DFT results

Compound & Symmetry & Case & Method & Remark & Result \\
\hline
ordered In0.375Ga0.25Al0.375N & P3m1 & +2.4% strain along [11-20], no Poisson relaxation & SevenNet-0 (machine-learned potential) & - & energy relative to the unstrained structure 5.975 meV/atom; uniaxial stress σ (positive in tension) 6.078 GPa \\
ordered Si0.5Ge0.5 & Pmna & sheared by +4.5% between the [100] and [010] axes & PW91 & - & energy relative to the unstrained structure 5.762 meV/atom; σ_shear 1.855 GPa \\
ordered Ta0.5Nb0.5P & Imm2 & uniaxial strain ε = +1.5% along [010] & WC & - & energy relative to the unstrained structure 2.950 meV/atom; uniaxial stress σ (positive in tension) 3.812 GPa \\
Sr2PbTi3O9 & P4/mmm & +1% (001) biaxial strain, out-of-plane dimension fixed & PET-MAD-S 1.6 (machine-learned potential) & - & energy relative to the unstrained structure 3.110 meV/atom; average in-plane stress (tensile positive) 4.050 GPa \\
TaCoW2 & F-43m & ε_biax = +1% in the (001) plane & SevenNet-0 (machine-learned potential) & not the ground state & energy relative to the unstrained structure 1.364 meV/atom; average in-plane stress (tensile positive) 1.443 GPa \\
ordered Ga0.5Al0.5N & P3m1 & uniaxial strain ε = -2.25% along [11-20] & PET-MAD-S 1.6 (machine-learned potential) & - & energy relative to the unstrained structure 5.562 meV/atom; uniaxial stress σ (positive in tension) -7.402 GPa \\
ordered Rb0.5K0.5Cl & P4/mmm & uniaxial strain ε = -0.8% along [001] & PBE+SOC & - & energy relative to the unstrained structure 0.258 meV/atom; uniaxial stress σ (positive in tension) -0.356 GPa \\
CdGa2SnO6 & P-3m1 & -2% biaxial strain in the (0001) plane & PBE+D3(BJ) & - & energy relative to the unstrained structure 6.315 meV/atom; average in-plane stress (tensile positive) -4.323 GPa \\
Ta3Mo2CrN6 & P3m1 & ε_biax = +0.5% in the (0001) plane & MACE-MPA-0 (machine-learned potential) & - & energy relative to the unstrained structure 0.993 meV/atom; average in-plane stress (tensile positive) 3.090 GPa \\
CdZnW2O8 & P2 & +1.6% uniaxial strain along [001], other dimensions held & DFT-PBE & - & energy relative to the unstrained structure 2.058 meV/atom; uniaxial stress σ (positive in tension) 3.634 GPa \\
YSc & P-6m2 & -2.4% biaxial strain in the (0001) plane & PET-MAD-S 1.6 (machine-learned potential) & - & energy relative to the unstrained structure 9.712 meV/atom; average in-plane stress (tensile positive) -2.272 GPa \\
Ti2Ru4IrAl3 & P4mm & ε_biax = -0.8% in the (001) plane & SevenNet-0 (machine-learned potential) & - & energy relative to the unstrained structure 1.321 meV/atom; average in-plane stress (tensile positive) -1.921 GPa \\